MnCoPt₂Ni₂ (No. 10)
functional: r²SCAN
remark: without LO-TO splitting
top zone-centre optical mode: 285 1/cm

NiIn₄ (No. 88)
functional: PET-OMat-S (machine-learned potential)
G_VRH: 17.74 GPa
polycrystalline Young's modulus (Hill): 47.54 GPa
elastic stiffness c11: 92.60 GPa
elastic stiffness c12: 29.14 GPa
elastic stiffness c13: 28.26 GPa
elastic stiffness c33: 88.50 GPa

SrHOCl (P63mc), +2.25% biaxial strain in the (11-20) plane, other dimensions held
functional: HSE
average electron effective mass: 0.42 m_e

Mo6Pt7 (R-3m)
functional: EAM (force field)
remark: doubtful: the cell is unstable against strain in DFT
incompressibility: 235 GPa